Calculated properties

With SCAN, we obtain for BiNbO4 (I41/a) a conduction-band effective mass of 0.96 m₀.

With HSE06+D3(BJ), we obtain for triclinic C6H14N4O4Te2 (No. 2) (remark: doubtful: it includes the strain energy of another functional's geometry) a formation energy from the elements of -0.35 eV atom⁻¹.

Calculations on orthorhombic IrPt2Cu3 (No. 47) with r2SCAN yield a V/N of 13.4 Å^3/atom.

Calculations on PtSCl2 (P-1) (-2.4% biaxial strain in the (100) plane) with r²SCAN+rVV10 yield a V/N of 22.4 Å^3/atom.

Calculations on TiPt3S3Se5 (P3m1) with MS0 (remark: doubtful: it includes the strain energy of another functional's geometry) yield a formation energy from the elements of -0.54 eV atom⁻¹.

Calculations on trigonal BaAlGeH (No. 156) with TASK yield a direction-averaged hole mass mh (harmonic mean) of 1.302 m₀.

With HSE06, we obtain for tetragonal BaMg2Cu3 (No. 123) a calculated bandgap of 0.00 eV.

With PET-MAD-S 1.6 (machine-learned potential), we obtain for Mg2HfBiO6 (R3) (-2.4% biaxial strain in the (0001) plane) a strain-induced change in total energy of 13.91 meV per atom and a half-trace of the in-plane stress tensor (compression negative) of -7.859 GPa.